First-principles data

Q: What does DFT (PBEsol) give for Au2 S4 Si1 Zn1 (I-4, #82)?
A: The lowest zone-center optical phonon frequency (negative if imaginary) is -25.73 cm-1.

Q: What does PET-MAD-S 1.6 (machine-learned potential) give for K2 O6 Po1 Zr1 (Fm-3m, #225)?
A: The lowest zone-center optical phonon frequency (negative if imaginary) is 95.86 cm-1.

Q: What does MACE-MPA-0 (machine-learned potential) give for Fe1 Nb1 Ni1 (Pma2, #28)?
A: The lowest zone-center optical phonon frequency (negative if imaginary) is 63.74 cm-1.

Task: estimate the DFT (PBEsol) result for MgZr4In5 (P4/mmm).
Answer: lowest zone-center optical phonon frequency (negative if imaginary) 25.60 cm-1

Q: What does DFT (PBEsol) give for Fr4ZnP2 (R-3m)?
A: The lowest zone-center optical phonon frequency (negative if imaginary) is 27.95 cm-1.

Q: What does SevenNet-l3i5 (machine-learned potential) give for Ga1 Ni1 Sc1 (P-62m, #189)?
A: The lowest zone-center optical phonon frequency (negative if imaginary) is 82.14 cm-1.

Q: What does DFT (PBEsol) give for Cd5Ir6Al (Immm)?
A: The lowest zone-center optical phonon frequency (negative if imaginary) is 29.65 cm-1.

Q: What does PET-OMat-S (machine-learned potential) give for Bi1 In2 Ni1 Pd1 (P3m1, #156)?
A: The lowest zone-center optical phonon frequency (negative if imaginary) is 61.30 cm-1.

Task: estimate the PET-OMat-S (machine-learned potential) result for C6 Sr1 (Pm-3m, #221).
Answer: lowest zone-center optical phonon frequency (negative if imaginary) -547.9 cm-1

Q: What does PET-OMAD-S (machine-learned potential) give for Hg3 La2 Pt3 (Amm2, #38)?
A: The lowest zone-center optical phonon frequency (negative if imaginary) is 42.12 cm-1.

Q: What does MACE-MPA-0 (machine-learned potential) give for Bi1 Lu2 P1 (P4/nmm, #129)?
A: The lowest zone-center optical phonon frequency (negative if imaginary) is 27.06 cm-1.

Q: What does PET-MAD-S 1.6+D3(BJ) (machine-learned potential) give for Ag1 F4 Sc1 (P4/mmm, #123)?
A: The lowest zone-center optical phonon frequency (negative if imaginary) is 115.3 cm-1.